hexagonal ScAg3Zn2(10-10) surface (P63/mmc), 3.9 Å thin film / hybrid DFT (HSE06) (remark: doubtful) / average DOS within approximately ±0.2 eV of the Fermi level 0.489 states/eV per atom